Computed values

Compound & Case & Theory & Remark & Result \\
\hline
bare TiSi$_2$ (001) substrate (C54 phase) & Cl atom (bonded to Ti of the surface; one of 2 alike) of reacted SnCl4 (split into Cl2Sn (on Si and Ti) and 2 × Cl (on Ti)), θ = 0.64 nm⁻² & r2SCAN+rVV10 & the thin slab distorts; the surface is metastable, as it has a lower form; other products may be lower & adsorbate–surface Cl–Ti bond length 2.26 angstrom; height relative to the topmost heavy atom of the surface before adsorption 2.3 angstrom \\
β-Si3N4(0001) with 6.0 NH2 and 6.0 NH per nm² & Cl atom (in Cl3H5HfN3Ti; bonded to Ti; one of 2 alike) of the adsorbed product of the step Hf-N-H* + TiCl4 → Hf-N-TiCl3* + HCl (earlier: HfCl4 binds at N-H and loses Cl as HCl, then NH3 replaces the grafted group's Cl with NH2, releasing HCl (three times)), coverage 0.67 per nm² & r2SCAN+rVV10 & the product may have lower forms & r(Cl-Ti) 2.34 angstrom; height relative to the topmost heavy atom of the surface before adsorption 2.2 angstrom \\